Task: estimate the LAK on r²SCAN geometries result for an O atom (bonded to 1 In, 1 Ga and 2 Zn; to 1 In, 1 Ga and 1 Zn without the defect; 2.68 Å from the defect) at an O vacancy (charge 0; the missing O was bonded to 1 In and 2 Ga; nearest metals Ga at 1.1 Å, Ga at 1.7 Å, In at 2.6 Å, In at 3.0 Å and Zn at 3.3 Å) in amorphous In-Ga-Zn oxide (In:Ga:Zn = 2:1:1) (remark: such values missed their lab check; a learned potential made the glass).
Answer: C_Q (e²qQ/h) of ¹⁷O 2.83 MHz